First-principles data

Within r²SCAN, HfRu₃Ga₂ (space group P3̄m1) is found to have an interband ε2 (3 eV) of 17 and an interband ε2 (5 eV) of 14.
Sc₄SnC₂Sb (space group P6̄m2) was studied in r²SCAN, where its states at the Fermi level equals 0.40 per eV per atom.
Within r2SCAN shifted to the HSE06 gap, ErMgInS4 (space group Imma) is found to have a refractive index at 589 nm (along a) of 2.48, a refractive index at 589 nm (along b) of 2.52 and a refractive index at 589 nm (along c) of 2.48.
Within r²SCAN, IrPdGe₂ (space group P2₁/m) is found to have a plasma frequency of 3.82 eV, a rms Fermi velocity of 6.64 ×10⁵ m/s, a resistivity times mean free path of 24.3 ×10⁻¹⁶ Ω m², a lowest plasma frequency of 2.81 eV, a highest plasma frequency of 5.10 eV and a resistivity times mean free path along best axis of 14.1 ×10⁻¹⁶ Ω m².
Within r²SCAN, Ba₇SiO₄(BO₃)₃Br (space group P6₃mc) is found to have an energy of formation of -3.1 eV/atom.
NaCu2AcF8 (space group I422) was studied in r²SCAN, where its energy of formation equals -2.9 eV/atom.
Within r²SCAN, Rb₂Al₂O(BO₃)₂ (space group P2₁/c) is found to have an electron mass (along [101]) of 0.53 m_e and an electron mass (across that direction) of 0.49 m_e.
Within r²SCAN, Fr₂Au₂Tl (space group C2/c) is found to have a calculated band gap of 0.0 eV.
ZnGa₆Al (space group Amm2) was studied in r²SCAN, where its quadrupole coupling size (Al) equals 3.11 MHz and its highest NQR line (Al) equals 0.884 MHz.
MgRh₂IrC (space group P4/mmm) was studied in r²SCAN, where its nearest neighbours (Ir–C) equals 2.00 Å, its nearest neighbours (Rh–C) equals 2.03 Å and its nearest neighbours (Mg–Rh) equals 2.85 Å.
Within r2SCAN+rVV10, C₁₂H₁₀N₁₀Zn (space group P1̄) is found to have a mean electron mass of 6.80 m_e.
Sc8MgIr2 (space group C2/m) was studied in r²SCAN, where its net moment equals 0.0 μB/atom.
Within r²SCAN, BaCu₃ (space group R3̄m) is found to have a reflectance (450 nm) of 53 %, a reflectance (550 nm) of 50 %, a reflectance (633 nm) of 58 % and a reflectance (650 nm) of 58 %.
Mg₁₃Ga₂ (space group P1̄) was studied in r²SCAN, where its mean Bader charge (Mg) equals 0.52 e and its mean Bader charge (Ga) equals -3.40 e.
Fr₂Mg₂Po₃ (space group C2/m) was studied in r2SCAN+rVV10, where its hole mass (along b) equals 0.45 m_e, its hole mass (at 18° from [101]) equals 5.0 m_e and its hole mass (at 12° from [10−1]) equals 8.3 m_e.
La4Ir2Ag (space group R-3m) was studied in r2SCAN+rVV10, where its shear modulus equals 15.2 GPa, its Young's modulus equals 39.8 GPa, its Poisson ratio equals 0.31, its density equals 8.09 g/cm³, its hydrostatic bulk modulus equals 30.6 GPa and its universal anisotropy index equals 1.8.
Within r²SCAN, Pd₂AgCd₃ (space group P4/mmm) is found to have a nearest neighbours (Pd–Cd) of 2.82 Å and a nearest neighbours (Ag–Cd) of 2.96 Å.
Within r²SCAN, SrYPt₄Si₄ (space group P4mm) is found to have a colour CIELAB (L*) of 77, a colour CIELAB (a*) of -2, a colour CIELAB (b*) of 18 and a colour CIELAB (C*) of 18.
Hf₂RuPt (space group Cmcm) was studied in r²SCAN, where its absorption of a small sphere in water (400 to 700 nm) equals 12 μm²/μm³ and its absorption of a small sphere in water (700 to 1350 nm) equals 4.2 μm²/μm³.
Within r²SCAN, CaYCu2Si2 (space group P-3m1) is found to have an energy of formation of -0.6 eV/atom.
Within r²SCAN, SrCuP (space group P6₃/mmc) is found to have an interband onset of 1.69 eV, a sunlight absorbed by an opaque piece of 63 %, a daylight through a 10 nm film of 25 %, a width of hyperbolic range of 0.00 eV and a mean interband ε2 from 800 to 2500 nm of 0.05.
ordered Ba₀.₅Sr₀.₅Zn₂ (space group Immm) was studied in r²SCAN, where its colour CIELAB (L*) equals 85, its colour CIELAB (a*) equals -5, its colour CIELAB (b*) equals 11 and its colour CIELAB (C*) equals 12.
Within r2SCAN+rVV10, C16H17N3O2 (space group P-1) is found to have a volume of 9 Å³/atom.
Within r²SCAN, WNi₄Pt₄ (space group I4/mmm) is found to have a mean Bader charge (W) of 1.33 e, a mean Bader charge (Ni) of 0.20 e and a mean Bader charge (Pt) of -0.53 e.